Computed values

According to r2SCAN+rVV10, monoclinic RhGeTe4 (space group C2/m, monoclinic) has an elastic constant (C44) of 29.2 GPa, an elastic constant (C55) of 24.2 GPa, an elastic constant (C66) of 27.0 GPa, an elastic constant (C15) of -6.8 GPa, an elastic constant (C25) of -8.0 GPa and an elastic constant (C35) of -19.6 GPa. At the HSE06 hybrid DFT level, tetragonal CsRb3H4 (space group I4/mmm, tetragonal) shows a calculated least direct gap of 3.41 eV and a calculated band gap with spin-orbit coupling of 3.41 eV. At the r2SCAN+U level, Ca2FeO4 (space group Pbam) shows a formation energy of -2.50 eV/atom. At the r2SCAN+rVV10 level, orthorhombic CeYbCuTe3 (space group Cmcm, orthorhombic) shows a magnetic moment of 0.00 μB/atom.